First-principles data

bare Ru(0001), surface Ru atom (bonded to 9 Ru, and to Cl of the adsorbate; level with the adsorbate-free surface's top heavy atom; one of 7 alike) beside the adsorbed product of the step TiCl4 → TiCl3* + Cl*, coverage 0.99 per nm²; r2SCAN+rVV10 (remark: the product may have lower forms); d_min(Ru–Ru): 2.58 Å; maximum Ru–Ru bond length: 2.75 Å; Ru–Cl(ads) bond length: 2.63 Å